When a neutral In-on-P antisite (site 2 of 3) in ordered InP0.5Sb0.5 (Pm, No. 6) (relative to the pure elements, supercell of 24 atoms) is calculated with PBEsol (remark: doubtful), the ΔEf is 1.67 eV.
When a neutral Mg-on-Zn antisite (site 1 of 2) in Mg3Zn4O7 (C2/m, No. 12) (relative to the pure elements, supercell of 42 atoms) is calculated with HSE06 (remark: doubtful: it includes the strain energy of another functional's geometry), the ΔEf is -2.80 eV.
We ran PET-MAD-S 1.6 (machine-learned potential) on a neutral Cu vacancy (6-fold site) in Y3Cu9Al2 (C2/m, No. 12) (relative to the pure elements, supercell of 28 atoms) and found that its ΔEf is 0.87 eV.
We ran PET-OMat-S+D3(BJ) (machine-learned potential) on a neutral Sb-on-P antisite (site 3 of 4) in Ga7P4Sb3 (Cm, No. 8) (relative to the pure elements, supercell of 42 atoms) and found that its ΔEf is 0.54 eV.